3C-SiC, aluminum–boron defect pair (Al<sub>Si</sub>–B<sub>C</sub>), 3C polytype, charge -1, spin 1/2, about C3v symmetry, nucleus: C with 4 Si at 1.87 to 1.91 Å, 2.98 Å from the atom with the most spin, mean of 3 alike
functional: r²SCAN on HSE06 geometries
remark: in a test radical the isotropic part was over 25% off the all-electron value
isotropic HFCC for ¹³C: 21.3 MHz
axial component b of the carbon-13 hyperfine tensor (A∥ = a + 2b): 4.99 MHz

diamond (C), substitutional cobalt, charge 0, spin 1/2, about C2v symmetry, nucleus: C with 3 C at 1.48 to 1.52 Å and 1 Co at 1.73 Å, 1.73 Å from the atom with the most spin, mean of 2 alike
functional: DD-PBE0 on HSE06 geometries
isotropic HFCC for ¹³C: 20.0 MHz
axial component b of the carbon-13 hyperfine tensor (A∥ = a + 2b): 18.7 MHz
Voronoi atomic spin population ρ: 0.146 electrons